crystal  space group  system  functional  result
SrHfP2  R3m  neutral Li_{i}, supercell size: 28 atoms  r2SCAN meta-GGA  N(E) within ~0.4 eV of EF 0.178 states/eV per atom
Ag4TeSe5  I4/m  Bi substituting for Se (next to 5 Ag and 1 Te), 1 in 15  DFT (PBEsol)  N(E) within ~0.4 eV of EF 0.416 states/eV per atom
NbSnS3Se  P3m1  N substituting for S (site 6 of 6), 1 in 18  HSE06+D3(BJ)  N(E) within ~0.4 eV of EF 0.267 states/eV per atom
Cu2InMnSe4  I-42m  Ni substituting for Mn, 1 in 4  r2SCAN meta-GGA  N(E) within ~0.4 eV of EF 0.440 states/eV per atom; spin polarisation near the Fermi level 29.93 %; net spin magnetisation per cell 14.86 μ_B; largest on-site spin moment 4.277 μ_B
Ti2V2Cu  Fmmm  -  HSE06 hybrid DFT  N(E) within ~0.4 eV of EF 0.796 states/eV per atom
Sr2IrAuC  P4/mmm  Si_{C}, substituted fraction x = 1/6  OFR2  N(E) within ~0.4 eV of EF 0.364 states/eV per atom
MgZn6Ga2  Immm  -  r2SCAN meta-GGA  N(E) within ~0.4 eV of EF 0.317 states/eV per atom
WPt3Cu2  P4/mmm  -  LDA (VWN)  N(E) within ~0.4 eV of EF 0.624 states/eV per atom
CsCl-type PdAl  -  Ti_{Al}, substituted fraction x = 1/16  r2SCAN meta-GGA  N(E) within ~0.4 eV of EF 0.394 states/eV per atom
Fe7PtNi6  P4/mmm  Co_{Ni} (site 2 of 3), 8.33% Co doping  DFT (PBEsol)  N(E) within ~0.4 eV of EF 0.884 states/eV per atom; spin polarisation near the Fermi level -31.08 %
SrAuN  P4/nmm  -  r2SCAN meta-GGA  N(E) within ~0.4 eV of EF 0.616 states/eV per atom
Ti2CrIr  Fm-3m  -  r2SCAN meta-GGA  N(E) within ~0.4 eV of EF 0.634 states/eV per atom; spin polarisation near the Fermi level -72.72 %; largest on-site spin moment 1.601 μ_B
C54 TiSi2  -  Ge_{Si}, substituted fraction x = 1/24  DFT (PBEsol)  N(E) within ~0.4 eV of EF 0.370 states/eV per atom
ZrPt5As  P4/mmm  -  DFT (PBEsol)  N(E) within ~0.4 eV of EF 0.427 states/eV per atom
CoNiSi  Pnma  -  optB86b-vdW  N(E) within ~0.4 eV of EF 0.791 states/eV per atom
MnPd5  Amm2  -  vdW-DF-cx  N(E) within ~0.4 eV of EF 1.232 states/eV per atom; largest on-site spin moment 3.783 μ_B
TiTaV2O6  R3  -  DFT (PBEsol)  N(E) within ~0.4 eV of EF 0.479 states/eV per atom; spin polarisation near the Fermi level 34.31 %; largest on-site spin moment 1.378 μ_B
Zr7C3N4  Cm  -  DFT (PBEsol)  N(E) within ~0.4 eV of EF 0.238 states/eV per atom
Zr4ZnO2  P21/m  -  HISS  N(E) within ~0.4 eV of EF 0.372 states/eV per atom
Hf3Zr2S8Te2  Cm  -  vdW-DF-C09  N(E) within ~0.4 eV of EF 0.165 states/eV per atom
Fe5Al8  I-43m  -  HISS  N(E) within ~0.4 eV of EF 0.255 states/eV per atom; spin polarisation near the Fermi level 5.75 %; largest on-site spin moment 2.890 μ_B
ordered YTe0.5Se0.5  P63/mmc  neutral Y_{i}, supercell size: 32 atoms  SG4  N(E) within ~0.4 eV of EF 0.524 states/eV per atom
Rh3CuAl4  Pmmm  neutral V_{Cu}, supercell size: 32 atoms  DFT-LDA  N(E) within ~0.4 eV of EF 0.369 states/eV per atom
2Ha-TaSe2  -  -  r2SCAN meta-GGA  N(E) within ~0.4 eV of EF 0.623 states/eV per atom
Au3Sb2  P21/c  -  DFT (PBEsol)  N(E) within ~0.4 eV of EF 0.359 states/eV per atom
Ti2WAl  P4/mmm  Ga_{Al}, substituted fraction x = 1/8  optB86b-vdW  N(E) within ~0.4 eV of EF 0.678 states/eV per atom
Ti3Pt2NiAl3  P-62m  -  OFR2  N(E) within ~0.4 eV of EF 0.614 states/eV per atom
Nb5S2  P-1  neutral V_{Nb} (4-fold site), supercell size: 28 atoms  r2SCAN meta-GGA  N(E) within ~0.4 eV of EF 0.679 states/eV per atom
ordered Pt2Ge0.5Si0.5  P4/mmm  neutral V_{Si}, supercell size: 24 atoms  BEEF-vdW  N(E) within ~0.4 eV of EF 0.361 states/eV per atom
SrPtCuAs2  P4/nmm  neutral Cu_{i}, supercell size: 30 atoms  r2SCAN meta-GGA  N(E) within ~0.4 eV of EF 0.250 states/eV per atom
Ta3W5  R32  -  r2SCAN meta-GGA  N(E) within ~0.4 eV of EF 0.724 states/eV per atom; alloy formation energy referenced to the Pm-3n phases of tungsten and tantalum -37.66 meV atom⁻¹
BaSr2InO  P4/mmm  neutral V_{O}, supercell size: 30 atoms  r2SCAN meta-GGA  N(E) within ~0.4 eV of EF 0.705 states/eV per atom